First-principles data

Within DFT (PBEsol), Ge solute atom at the Σ9 (114) symmetric tilt grain boundary about the [1-10] axis in body-centred cubic Mo (one solute atom per 0.84 nm²) (remark: the same calculation in r2SCAN missed its lab check) is found to have a solute segregation energy to the lowest-energy site from a substitutional site in bulk Mo (negative if bound) of -1.06 eV.